First-principles data

| formula | symmetry | functional | largest atomic moment [μB] | magnetisation [T] | lead of parallel spins over the best other order [meV per magnetic atom] |
|---|---|---|---|---|---|
| Sr2GaCrO6 | Fm-3m | r2SCAN+U | 1.02 | 0.10 | 14 |